* the reaction CH3CCH* → CH3CC* + H* on Al-terminated NiAl(100): rev-vdW-DF2 (remark: this method missed its lab check) activation barrier from the adsorbed reactant 1.25 eV, energy of the transition state relative to the gas-phase reactant -1.63 eV